Simulation summary

| crystal | symmetry | theory | remark | ω_max(Γ) [cm-1] |
|---|---|---|---|---|
| Mg1 Pb1 Se1 Te1 | R3m | DFT-PBEsol | without LO-TO splitting | 202 |
| Ir5Co3Al8 | Pmmm | SevenNet-l3i5 (machine-learned potential) | without LO-TO splitting | 444 |
| CsCl-type NiAl | - | DFT-PBE | without LO-TO splitting | 290 |
| MoRu | P4/mmm | PET-OMAD-S (machine-learned potential) | without LO-TO splitting | 220 |
| Al2 Co1 Ni1 | P4/mmm | DFT-r2SCAN | without LO-TO splitting | 395 |
| Cr1 S4 Ta1 | P-6m2 | optB88-vdW | without LO-TO splitting | 447 |
| Cu2 Mg5 O7 | I4/mmm | SevenNet-0 (machine-learned potential) | without LO-TO splitting | 511 |
| 2H-CuScO2 | P63/mmc | DFT (LDA) | without LO-TO splitting | 772 |